Simulation summary

wurtzite AlN in P6_3mc, Cd substitutional on Al, charge +1, spin 1, about C1 symmetry, nucleus: Al with 4 N at 1.87 to 1.91 Å, 1.91 Å from the atom with the most spin by PBEsol on HSE06 geometries (remark: the isotropic part lacks core polarization) -> isotropic component of the aluminum-27 hyperfine interaction -7.41 MHz, b(²⁷Al) = (A_∥ − A_iso)/2 0.29 MHz